1. superlattice of alternating (111) layers of perovskite BaTiO3 and BaSnO3, 1 and 1 cation planes in turn, stress-free, space group Fm-3m, pseudocubic axes a ≤ b ≤ c, single domain at 0 K and fixed strain: r2SCAN+rVV10 with PBEsol's Born charges and ε∞ (remark: this method missed its lab check) dielectric constant κ normal to the layers, averaged over the field range ±1 MV/cm 29.1, out-of-plane ΔP at E = 1 MV/cm 2.49 μC/cm2, out-of-plane ESD at 1 MV/cm 1.25 J/cm³
2. rutile-phase TiO2 containing 1 Sb in place of Ti and 1 N in place of O per 16 formula units, energetically lowest arrangement found, zero-stress geometry, Fmm2, a_rutile ≤ b_rutile, monodomain at 0 K, strain-clamped: DFT-LDA (remark: the same calculation in r2SCAN+rVV10 missed its lab check; functionals disagree on whether it's polar; the cell is polar, so this may be a frozen ferroelectric's response; undoped rutile TiO2 comes out much too soft) large-signal permittivity along c over ±1 MV/cm 236, polarization change ΔP along c under an applied field of 1 MV/cm 20.79 μC/cm2, energy-storage density W at E = 1 MV/cm (E ∥ c) 8.42 J/cm³
3. (Sr, Zr) co-substituted perovskite BaTiO3 (1 Sr on Ba sites and 1 Zr on Ti sites per 8 formula units), single stress-free SQS, space group R3m, pseudocubic axes a ≤ b ≤ c, single-domain response at 0 K and constant strain: r2SCAN+rVV10 with PBEsol's Born charges and ε∞ (remark: this method missed its lab check; the cell is polar, so this may be a frozen ferroelectric's response) large-signal permittivity along c over ±1 MV/cm 45.2, polarization change ΔP from 0 to 1 MV/cm along the stiffer of the ±c directions 3.45 μC/cm2, electrostatic energy density stored under a c-axis field of 1 MV/cm in the stiffer sense 1.68 J/cm³, field-induced polarization at 1 MV/cm along c (softer field polarity) 4.37 μC/cm2, dielectric energy storage density at 1 MV/cm along the more polarizable of the +c and −c directions 2.31 J/cm³
4. (Ba, Hf) co-substituted perovskite SrTiO3 (4 Ba on Sr sites and 4 Hf on Ti sites per 8 formula units), one SQS, relaxed to zero stress, SG Cc, axes pseudocubic with a ≤ b ≤ c, single-domain state at 0 K, constant-strain: DFT-LDA (remark: the same calculation in r2SCAN+rVV10 missed its lab check; seems to include a switch that may be irreversible; the cell is polar, so this may be a frozen ferroelectric's response; omits the quantum motion that keeps real SrTiO3 non-polar) ΔD/(ε_0 ΔE) along a between E = ±1 MV/cm 131, field-induced polarization along a at 1 MV/cm (stiffer sense) 4.93 μC/cm2, capacitive energy density at an a-axis electric field of 1 MV/cm with the stiffer polarity 2.40 J/cm³, induced dipole moment per unit volume along a at 1 MV/cm (softer bias polarity) 18.05 μC/cm2, capacitive energy density at an a-axis electric field of 1 MV/cm with the softer polarity 6.48 J/cm³
5. TiO2 in the rutile structure with Ti partially replaced by Er and Ta (1 and 1, respectively, in 16 formula units), T = 0 K, single domain, strain fixed at the zero-stress geometry, most favorable configuration found, SG Cm, ideal rutile cell axes, a ≤ b: r2SCAN+rVV10 with PBEsol's Born charges and ε∞ (remark: this method missed its lab check; the rutile cell can't hold a distortion that may lower it; functionals disagree on how polar it is; the cell is polar, so this may be a frozen ferroelectric's response; undoped rutile TiO2 comes out much too soft) large-signal ε_r (E ∥ b, ±1 MV/cm) 233, induced polarization ΔP_b at 1 MV/cm (E ∥ b, polarity with the weaker response) 20.42 μC/cm2, W_st (1 MV/cm, E ∥ b, stiffer sense) 8.16 J/cm³, change in polarization on applying 1 MV/cm along the softer of the ±b directions 20.65 μC/cm2, W_st (1 MV/cm, E ∥ b, softer sense) 8.11 J/cm³
6. superlattice of alternating (001) layers of perovskite SrTiO3 and SrZrO3, stacking 1/3, all stresses relaxed, Pc structure, pc axes a ≤ b, single-domain state at 0 K, cell shape and size fixed: r2SCAN+rVV10 with PBEsol's Born charges and ε∞ (remark: not checked against measurements; the cell is polar, so this may be a frozen ferroelectric's response; omits the quantum motion that keeps real SrTiO3 non-polar) dielectric constant κ normal to the layers, averaged over the field range ±1 MV/cm 42.0, out-of-plane ΔP at E = 1 MV/cm 3.63 μC/cm2, out-of-plane ESD at 1 MV/cm 1.80 J/cm³
7. anatase TiO2:La,W (2 La and 1 W at Ti sites, 8-formula-unit cell), minimum-energy configuration among those examined, no residual stress, sp. gr. P1, anatase parent-cell axes (a ≤ b), monodomain at constant strain and 0 K: r2SCAN+rVV10 with PBEsol's Born charges and ε∞ (remark: this method missed its lab check; the anatase cell is probably only metastable; the anatase cell is partly reconstructed; another form of the cell is lower in this method) ΔD/(ε_0 ΔE) along a between E = ±1 MV/cm 24.6, field-induced polarization along a at 1 MV/cm (stiffer sense) 2.09 μC/cm2, capacitive energy density at an a-axis electric field of 1 MV/cm with the stiffer polarity 1.03 J/cm³, induced dipole moment per unit volume along a at 1 MV/cm (softer bias polarity) 2.10 μC/cm2, capacitive energy density at an a-axis electric field of 1 MV/cm with the softer polarity 1.04 J/cm³
8. perovskite-type SrHfO3 co-doped on the Sr sublattice with 1 Bi and 1 Na per 8 formula units, most favorable arrangement found, cell and ions relaxed, space group P1, pseudo-cubic axes with a ≤ b ≤ c, monodomain fixed-strain response at 0 K: DFT (PBEsol) (remark: not checked against measurements; functionals give different space groups; seems to include a switch that may be irreversible; the cell is polar, so this may be a frozen ferroelectric's response) large-signal permittivity along c over ±1 MV/cm 102, polarization change ΔP from 0 to 1 MV/cm along the stiffer of the ±c directions 4.25 μC/cm2, electrostatic energy density stored under a c-axis field of 1 MV/cm in the stiffer sense 1.91 J/cm³, field-induced polarization at 1 MV/cm along c (softer field polarity) 13.67 μC/cm2, dielectric energy storage density at 1 MV/cm along the more polarizable of the +c and −c directions 1.97 J/cm³
9. (Ga, F) co-substituted perovskite SrZrO3 (1 Ga on Zr sites and 1 F on O sites per 8 formula units), most favorable arrangement found, cell and ions relaxed, space group P1, pseudo-cubic axes with a ≤ b ≤ c, monodomain fixed-strain response at 0 K: DFT (PBEsol) (remark: not checked against measurements; the cell is polar, so this may be a frozen ferroelectric's response) large-signal permittivity along c over ±1 MV/cm 38.0, polarization change ΔP from 0 to 1 MV/cm along the stiffer of the ±c directions 3.26 μC/cm2, electrostatic energy density stored under a c-axis field of 1 MV/cm in the stiffer sense 1.62 J/cm³, field-induced polarization at 1 MV/cm along c (softer field polarity) 3.30 μC/cm2, dielectric energy storage density at 1 MV/cm along the more polarizable of the +c and −c directions 1.65 J/cm³
10. anatase TiO2:Y,Sb (1 Y and 1 Sb at Ti sites, 16-formula-unit cell), minimum-energy configuration among those examined, no residual stress, sp. gr. C2, anatase parent-cell axes (a ≤ b), monodomain at constant strain and 0 K: r2SCAN+rVV10 with PBEsol's Born charges and ε∞ (remark: this method missed its lab check; seems to include a switch that may be irreversible; the cell is polar, so this may be a frozen ferroelectric's response) large-signal ε_r (E ∥ b, ±1 MV/cm) 77.0, induced polarization ΔP_b at 1 MV/cm (E ∥ b, polarity with the weaker response) 4.50 μC/cm2, W_st (1 MV/cm, E ∥ b, stiffer sense) 2.21 J/cm³, change in polarization on applying 1 MV/cm along the softer of the ±b directions 8.96 μC/cm2, W_st (1 MV/cm, E ∥ b, softer sense) 2.77 J/cm³
11. Sc/Cl co-substituted anatase TiO2 with 1 Sc on the Ti sublattice and 1 Cl on the O sublattice per 16 f.u., lowest-energy arrangement found, stress-free, space group Pm, axes of the ideal anatase cell with a ≤ b, single domain at 0 K, clamped strain: DFT-LDA (remark: the same calculation in r2SCAN+rVV10 missed its lab check; the cell is polar, so this may be a frozen ferroelectric's response) large-signal ε_r (E ∥ b, ±1 MV/cm) 57.1, induced polarization ΔP along b at E = 1 MV/cm 4.96 μC/cm2, charged energy density for a b-axis field of 1 MV/cm 2.47 J/cm³